Calculated properties

Calculations on Zr2SeTe3 in P3m1 with optB88-vdW yield an enthalpy of formation of -0.92 eV per atom.
Calculations on ordered Mg$_{0.6}$Zn$_{0.4}$O in I4/mmm, tetragonal with MACE-MPA-0+D3(BJ) (machine-learned potential) yield an enthalpy of formation of -2.38 eV per atom.
Calculations on Cr$_6$C$_5$ in C2/m, monoclinic with PET-OMat-S (machine-learned potential) yield an enthalpy of formation of -0.05 eV per atom.
With SevenNet-0 (machine-learned potential), we obtain for Rb$_3$AuO$_2$ in R$\bar{3}$c, rhombohedral an enthalpy of formation of -0.99 eV per atom.
With DFT (LDA), we obtain for Hf2Nb2CN3 in Pm (remark: doubtful: it includes the strain energy of another functional's geometry) an enthalpy of formation of -1.78 eV per atom.
Calculations on SrAgSH in P4/nmm, tetragonal with SevenNet-0 (machine-learned potential) (remark: doubtful: it relaxed to a cell whose proportions differ from the given one's by over 8%) yield an enthalpy of formation of -0.80 eV per atom.
Calculations on PdAuIn$_8$ in C222, orthorhombic with vdW-DF-C09 yield an enthalpy of formation of -0.13 eV per atom.
Calculations on ordered Hg$_{0.5}$Zn$_{0.5}$Se in P$\bar{4}$m2, tetragonal with r²SCAN+D3(BJ) yield an enthalpy of formation of -0.51 eV per atom.
With DFT-PBEsol, we obtain for a 2D slab of As$_2$S$_3$ (arsenious sulfide) an enthalpy of formation of -0.05 eV per atom.
Calculations on Ni8Zn5B4 in Cmmm with DFT-PBE yield an enthalpy of formation of -0.20 eV per atom.
Calculations on ZnSCl in P2$_1$/m, monoclinic with PBE+D3(BJ) yield an enthalpy of formation of -0.74 eV per atom.
With AM05, we obtain for CsLiSO$_4$ (lithium caesium sulphate) in P6$_3$, hexagonal (remark: doubtful: it includes the strain energy of another functional's geometry) an enthalpy of formation of -1.92 eV per atom.